Calculated properties

Task: estimate the DFT-LDA result for the (100) surface of B₃N₂As (C2/m, #12) (thickness t = 10.8 Å).
Answer: WF 5.12 eV

Task: estimate the MACE-MPA-0 (machine-learned potential) result for Ba₂SrHf₂TiO₉ (Cmmm, #65).
Answer: mean atomic volume 14.0 Å³ per atom

Task: estimate the SevenNet-0+D3(BJ) (machine-learned potential) result for the (010) surface of ZrGeO₄ (Cmmm, #65) (thickness t = 16.9 Å).
Answer: E_surf 1.31 J/m2

Q: What does DFT-LDA give for Sc₅InN₆ (C2/m, #12)?
A: The hole effective mass m_h* harmonically averaged over directions is 0.566 m_e.

Q: What does DFT (PBE) give for TaNb2AlCN3 (Pmm2) (remark: doubtful: the cell and its end members may not have kept one structure)?
A: The excess enthalpy over a mechanical mixture of Pmm2 Nb₃AlCN₃ and Pmm2 Ta₃AlCN₃ is 9.248 meV per atom.

Task: estimate the r2SCAN meta-GGA result for ordered Hf₀.₁₂₅Zr₀.₈₇₅C (C2/m, #12).
Answer: computed band gap 0.00 eV

Experiment gives Cu (Fm-3m) a mean surface energy of 1.73 J/m² (at high temperature, in vacuum or inert gas, zero creep).
Q: What does EAM (force field) give for the (0001) surface of hcp Cu (P6₃/mmc, #194) (thickness t = 8.3 Å)?
A: The E_surf is 1.22 J/m2.

Task: estimate the DFT (PBEsol) result for Si₆CN₇ (Pm, #6) (short dopant–dopant distance).
Answer: maximum spin magnetic moment on a single atom 0.378 Bohr magnetons and energy of the pair relative to the two isolated defects 0.058 eV

Measurements on LaAlO3 (R-3c) find a formation enthalpy of -3588 kJ/mol for La2Al2O6 (298 K).
Q: What does PBE+D3 give for rhombohedral LaAlO₃ (R-3c, #167) (remark: doubtful: it includes the strain energy of another functional's geometry)?
A: The formation energy per atom is -3.33 eV/atom.

Q: What does r2SCAN meta-GGA give for the (11-20) surface of MgCd₂Te₃ (P3m1, #156) (thickness t = 9.3 Å) (remark: doubtful: it includes the strain energy of another functional's geometry)?
A: The E_surf is 0.30 J/m2.

Q: What does LDA (VWN) give for ZrTiNbN₃ (C2, #5)?
A: The DOS within ~0.4 eV of E_F is 0.411 states/eV per atom.

Task: estimate the DFT (PBE) result for the point defect Fe(Co) (7-fold site) in Co₉S₈ (I4/mmm, #139) (1-in-18 replacement) (remark: doubtful).
Answer: DOS within ~0.4 eV of E_F 0.471 states/eV per atom

Q: What does PW91 give for the (100) surface of Co₂NiSi₆ (Immm, #71) (thickness t = 7.6 Å)?
A: The WF is 5.04 eV.

Q: What does DFT (PBEsol) give for ordered CuIn₀.₅Ga₀.₅O₂ (P-3m1, #164)?
A: The mean atomic volume is 12.2 Å³ per atom.

Task: estimate the DFT (PBE) result for Se substituting for P in Al2PAs (P3m1) (under +1.2% of biaxial strain in the (0001) plane, 1 in 9).
Answer: ΔE_sub 0.76 eV

Q: What does MACE-MPA-0 (machine-learned potential) give for ordered Ga₀.₇₅Al₀.₂₅P₀.₅As₀.₅ (Cm, #8)?
A: The formation energy per atom is -0.43 eV/atom.

Task: estimate the r2SCAN meta-GGA result for the (100) surface of orthorhombic NiGe (Pnma) (10.8 Å film) (remark: doubtful: it includes the strain energy of another functional's geometry).
Answer: E_surf 1.98 J/m2

In the lab, TiSi2 (Fddd) shows a work function of 3.95 eV.
Q: What does DFT (PBE) give for the (001) surface of C54 TiSi2 (Fddd) (10.7 Å film)?
A: The WF is 3.68 eV.

Task: estimate the AM05 result for the (100) surface of HfO₂ (Pca2₁, #29) (thickness t = 7.8 Å).
Answer: ionization energy 7.02 eV

Task: estimate the HSE06 hybrid DFT result for a two-dimensional crystal of SnBiSbTe₄ (R3m, #160) (2-layer-thick film).
Answer: computed band gap 0.69 eV

Q: What does SevenNet-0 (machine-learned potential) give for GeCSi₆O₁₆ (P-4, #81)?
A: The formation energy per atom is -2.43 eV/atom.

Q: What does PBE+D3(BJ) give for a two-dimensional crystal of SnHgSeTe (R3m, #160) (thickness 1 layer) (remark: doubtful)?
A: The ionization energy is 4.67 eV.

Q: What does revTPSS give for the (11-20) surface of AsP (R3m) (12.7 Å film)?
A: The ionization energy is 4.80 eV.

Task: estimate the PBE+D3(BJ) result for a two-dimensional crystal of GaS (R-3m, #166) (thickness 1 layer).
Answer: cleavage energy 0.30 J/m2

Task: estimate the DFT (PBEsol) result for the (10-10) surface of Ti₃Nb₃Bi₂ (R32, #155) (thickness t = 10.8 Å).
Answer: DOS within ~0.2 eV of E_F 1.010 states/eV per atom

Q: What does revPBE+D3(BJ) give for Sr2Ag2AsPb (P-6m2)?
A: The DOS within ~0.2 eV of E_F is 0.412 states/eV per atom.

Q: What does DFT (PBE) give for the (0001) surface of phenacite-type Ge₃N₄ (thickness t = 4.7 Å)?
A: The average distance from each atom to its closest neighbor is 1.816 Å, the slab thickness d between the centres of the outermost atoms is 3.859 Å and the shortest interatomic distance d_min is 1.762 Å.

Task: estimate the r2SCAN meta-GGA result for N substituting for O (site 3 of 3) in Li3AsO4 (Pmn21) (1 in 16).
Answer: cell spin magnetic moment 1 Bohr magnetons and maximum spin magnetic moment on a single atom 0.574 Bohr magnetons

Q: What does DFT-LDA give for a neutral Te vacancy (site 1 of 4) in In2TeSe (P1) (32-atom cell, from the pure elements) (remark: doubtful: it includes the strain energy of another functional's geometry)?
A: The energy of formation is 1.59 eV.

Q: What does PBE+D3(BJ) give for a two-dimensional crystal of SbAsP₂ (P1, #1) (3-layer-thick film)?
A: The average distance from each atom to its closest neighbor is 2.427 Å, the height difference Δz between the highest and lowest atoms is 13.69 Å and the average interlayer distance d is 5.486 Å.

Measurements on SiO2 (phase not stated) find an electron affinity of 0.9 eV.
Q: What does DFT-LDA give for the (100) surface of stishovite (SiO₂) (thickness t = 6.4 Å)?
A: The electron affinity is 4.31 eV.

As measured, Ti0.5Zr0.5O2 (orthorhombic, Pbcn) has a density of 5.06 g/cm³.
Task: estimate the DFT (PBE) result for ordered Ti₀.₅Zr₀.₅O₂ (I-4m2, #119).
Answer: a-axis lattice constant 3.917 Å, c lattice constant 10.25 Å, mass density 4.289 g/cm3, average distance from each atom to its closest neighbor 1.997 Å and average distance d_avg from Zr to the 6 nearest atoms 2.090 Å